Simulation summary

Calculations on Rb2Sb3 (space group Fmmm, orthorhombic) with r²SCAN+rVV10 yield a Rb 4p orbital occupancy per atom of 6.0, an occupied Rb 4p band centre relative to the VBM of -12.17 eV, a Sb 5s orbital occupancy per atom of 1.7, an occupied Sb 5s band centre relative to the VBM of -9.12 eV, a Sb 5p orbital occupancy per atom of 3.7 and an occupied Sb 5p band centre relative to the VBM of -2.36 eV.